Calculated properties

When Ca2Cu2Ga (space group Immm) is calculated with GGA-PBEsol, the logarithmic mean energy of the phonons that couple is 13.3 meV and the product of λ and the phonons' mean square energy is 73 meV². When AlB2-type ZrB2 (space group P6/mmm) is calculated with GGA-PBEsol, the logarithmic mean energy of the phonons that couple is 45.7 meV and the product of λ and the phonons' mean square energy is 376 meV².